| formula | case | method | remark | energy change on going from AbA BcA to this stacking [meV per unit cell] | interlayer separation measured between the facing planes of atoms [Å] | electrostatic potential of the top vacuum region relative to the bottom one [mV] | interlayer shear mode (SM) frequency for rigid layers [1/cm] | rigid-layer breathing mode frequency [1/cm] | interlayer charge transfer (electrons moved from the lower to the upper layer) [×10¹² cm⁻²] |
|---|---|---|---|---|---|---|---|---|---|
| a bilayer of PtSSe (Se-Pt-S from the bottom) on H-MoTe2 in AbA CaB stacking | sites lettered from the bottom, anions in capitals, strained to a common lattice | r2SCAN+rVV10 | not checked against measurements | 2.74 | 3.360 | -794.4 | 14.5 | 24.2 | 2.25 |